Al2IrCrO8 (space group Cmmm), constrained to the Sc2IrCrO8 lattice
functional: PBEsol
density of states within about 0.4 eV of the Fermi energy: 0.490 states/eV per atom
spin polarization ratio near the Fermi energy: 19.33 %
largest atomic spin magnetic moment: 1.767 μB

C4H10O (space group P1), under 3 GPa pressure
functional: HSE06+D3(BJ)
remark: without LO-TO splitting
highest-frequency Γ mode without LO–TO splitting: 3447 cm⁻¹

Sn3Ni2 (space group P-3m1)
functional: PBEsol+DMFT
theoretical band gap Eg: 0.0 eV

niobium monoselenide (space group P-6m2)
functional: optB86b-vdW
density of states within about 0.2 eV of the Fermi energy: 0.701 states/eV per atom
avg. Fermi velocity vF: 4.902 10⁵ m/s

RbLi3S2 (space group C2/m)
functional: PET-MAD-S 1.6 (machine-learned potential)
volume per atom: 21 A^3/atom

TaNbRh6 (space group P4/mmm), -4.5% biaxial strain in the (001) plane, other dimensions held
functional: PBEsol
density of states within about 0.2 eV of the Fermi energy: 0.475 states/eV per atom
elastic strain energy: 138.7 meV per atom
average of the two in-plane principal stresses (tension taken as positive): -38.40 GPa

CsBaAs (space group P-62m)
functional: HSE06
theoretical band gap Eg: 0.6 eV

LiIn3P2Te2 (space group P-4m2)
functional: PBEsol
CBM effective mass: 0.09 m₀

ordered Tl2S0.5Se0.5 (space group C2/m)
functional: HSE03
density of states within about 0.2 eV of the Fermi energy: 0.049 states/eV per atom

Sc6SeTe8 (space group P3m1), +2% (0001) biaxial strain
functional: HSE06
theoretical minimum vertical band gap: 1.821 eV

TeSe (space group F-43m)
functional: RPA@r²SCAN
remark: doubtful: it includes the strain energy of another functional's geometry
ΔEf: 0.7 eV per atom

dimagnesium tricarbide (space group Pnnm), (001) in-plane biaxial strain of +2%, no out-of-plane cell relaxation
functional: r2SCAN
remark: doubtful
harmonic average of the effective mass of holes over crystal directions: 1.239 m₀

Ta5Mn4Co (space group P4/mmm)
functional: PET-OMat-S (machine-learned potential)
C44: 80.32 GPa
νH: 0.317
longitudinal sound velocity vl (polycrystalline): 5.038 km s⁻¹
aggregate shear-wave velocity VS: 2.608 km s⁻¹
Debye temperature from elastic wave velocities: 357.5 K

C6ClI2N3O6 (space group C2)
functional: rVV10
volume per atom: 18 A^3/atom

USbAsO6, 2D sheet, biaxial in-plane strain ε = +2%
functional: HISS
theoretical minimum vertical band gap: 4.599 eV

Sc3FeN (space group Pm-3m)
functional: LDA
remark: doubtful: it includes the strain energy of another functional's geometry
ΔEf: -0.8 eV per atom